Simulation summary

Task: estimate the PBEsol+DMFT result for Al7CoTa2Ti2 [Imm2].
Answer: highest long-lived on-site d-electron moment in the paramagnetic (PM) phase 0.391 μ_B, maximum instantaneous local moment of a d shell 1.632 μ_B and quasiparticle mass renormalization 1.271

Task: estimate the DFT (r2SCAN) result for Au2BiSe [R-3m].
Answer: V/N 22.9 A^3/atom

Task: estimate the DFT (r2SCAN) result for Au4Ca3Sc [P4/mmm] (biaxial ε_∥ = -1.5%, (001) plane).
Answer: V/N 22.1 A^3/atom

Q: What does optPBE-vdW give for Na2S2SbScSe2 [P2/m]?
A: The E_form is -1.25 eV/atom.